Calculated properties

Crystal, Symmetry, Method, Distance from niobium to the closest atom in its first coordination shell [Å], Distance from Nb to its farthest first-shell neighbor [Å]
ZrW₂NbC₄ (zirconium tungsten niobium carbide), C2/m, DFT (r2SCAN), 2.217, 2.298